Calculated properties

formula  symmetry  case  functional  remark  result
PdPtSi  P4/nmm  1 + 1 superlattice  DFT (PBEsol)  -  bulk modulus 204 GPa
NiPtAl4  P4/mmm  1 + 1 superlattice  HSE06 hybrid DFT  -  density of states within about 0.4 eV of the Fermi level 0.330 states/eV per atom
RuMnAs4  P2/m, monoclinic  -  MS-PBEl  -  net moment 0.35 μB/atom
Mg2Ag2AsP  P4mm  3 + 3 superlattice  HSE06 hybrid DFT  -  volume 18.4 Å³/atom
MgCaSbH  P-6m2, hexagonal  -  DFT (PBEsol)  -  energy of formation -0.58 eV/atom
FeCl2  -  2D sheet, two layers, parallel, Cl over Fe  rev-vdW-DF2  -  net moment 1.33 μB/atom
YBiO4  C2/c  -  HSE06 hybrid DFT  -  volume 13.1 Å³/atom
Po3Bi2  -  2D sheet, two layers, turned 180°, Po over Po  DFT-LDA  -  electron affinity 4.66 eV
MgCaSbI  -  2D sheet, two layers, turned 180°, I over I  rVV10  -  ionization energy 5.25 eV
NbMoIr2Co4  C2  2 + 2 superlattice  r2SCAN meta-GGA  -  density of states within about 0.4 eV of the Fermi level 0.651 states/eV per atom; spin polarisation near the Fermi level -26.96 %; largest spin moment on one atom 1.213 μB
Al3Cu2  P-3m1, trigonal  -  r2SCAN meta-GGA  -  density of states within about 0.4 eV of the Fermi level 0.225 states/eV per atom
NbAs  I41md  -  WC  doubtful: it includes the strain energy of another functional's geometry  energy of formation -0.72 eV/atom
PtSnZr2  Amm2, orthorhombic  1 + 1 superlattice  r2SCAN meta-GGA  doubtful: it includes the strain energy of another functional's geometry  energy of formation -0.77 eV/atom
NiPtAuZn  P4/mmm  1 + 1 superlattice  rSCAN  doubtful: it includes the strain energy of another functional's geometry  energy of formation -0.24 eV/atom
GaCoFeMn  I-4m2, tetragonal  3 + 3 superlattice  r2SCAN meta-GGA  -  energy of formation -0.13 eV/atom
IrNbSi  F-43m, cubic  -  DFT (PBEsol)  -  Poisson's ratio (Hill average) 0.324; longitudinal speed of sound in a polycrystal 5.767 km/s; transverse speed of sound in a polycrystal 2.946 km/s; elastic Debye temperature 381.9 K